crystal & case & functional & remark & result \\
\hline
5-layer stack of WS2 in AbA BcB CbC BaB AbA stacking & stacking listed bottom to top, anions in uppercase & LDA & not checked against measurements & spacing between the facing atomic planes of layers 1 and 2 (from the bottom) 2.936 Å; spacing between the facing atomic planes of layers 2 and 3 (from the bottom) 2.952 Å; spacing between the facing atomic planes of layers 3 and 4 (from the bottom) 2.942 Å; spacing between the facing atomic planes of layers 4 and 5 (from the bottom) 2.948 Å \\
process e⁻ + C$_{2}$F$_{5}$Cl → CF$_{2}$Cl⁻ + CF$_{3}$ (DEA, gas phase) & parent molecule: chloropentafluoroethane & CCSD(T)//ωB97X-D3(BJ) & not checked against measurements & thermochemical threshold energy at 0 K 1.97 eV \\